Q: What does PBE+D3(BJ) give for neutral H in an interstitial position (H_i) in NbMoS4 (space group P-6m2) (24-atom cell)?
A: The maximum displacement of a host atom from its unrelaxed position is 0.037 angstrom.

Q: What does PBEsol give for the HfSnO4(010) surface (space group Cmmm) (3.4 Å film)?
A: The surface energy γ is 2.10 J m-2.

Task: estimate the HSE06@PBE result for a neutral Br-on-Cl antisite (next to 3 Na and 3 Tl) in Na4TlCl4Br (space group R-3m) (30-atom cell).
Answer: calculated width of the largest electronic gap close to E_F 4.204 eV and calculated HOMO-LUMO gap 4.204 eV

Task: estimate the WC result for the W2Mo(001) surface (space group I4/mmm) (9.4 Å film) (remark: doubtful: it includes the strain energy of another functional's geometry).
Answer: surface energy γ 4.40 J m-2

Task: estimate the PBEsol result for LiVF3 (space group R3c).
Answer: lattice parameter a 5.146 angstrom and cell parameter along the c axis 14.00 angstrom

Q: What does PBEsol give for K substituting for Rb in Cs3RbF4 (space group Pm-3m) (1 in 4)?
A: The ΔE_sub is 0.07 eV.

Q: What does vdW-DF2 give for the TaWN2(11-20) surface (space group P3m1) (9.1 Å film)?
A: The density of states within about 0.2 eV of the Fermi energy is 0.420 states/eV per atom.

Task: estimate the PBE result for neutral antisite Fe on the Sc sublattice (Fe_Sc) in LiNbO3-type ScFeO3 (space group R3c) (40-atom cell).
Answer: calculated width of the largest electronic gap close to E_F 0.819 eV and calculated HOMO-LUMO gap 0.819 eV

Task: estimate the SevenNet-l3i5+D3(BJ) (machine-learned potential) result for In5GaSb3As3 (space group Cm).
Answer: enthalpy of formation -0.11 eV/atom

Q: What does PET-OMAD-S (machine-learned potential) give for ordered Zn0.75Cd0.25Te (space group Pm-3m)?
A: The atomic volume is 23.9 Å3/atom.

Task: estimate the PBEsol result for the eta2-AlCu(100) surface (13.7 Å film).
Answer: density of states within about 0.2 eV of the Fermi energy 0.269 states/eV per atom

Task: estimate the SevenNet-0 (machine-learned potential) result for a neutral lattice vacancy (Vac_Fe) in Fe (elemental iron) (space group Fm-3m) (27-atom cell, from the pure elements).
Answer: ΔE_f 1.17 eV
In the lab, Fe (α, Im-3m) shows a vacancy formation energy of 1.61 eV.